DFT results

## C4N5Se3 (space group P-1), on the lattice of C4N5S3
r2SCAN results
theoretical band gap: 0.00 eV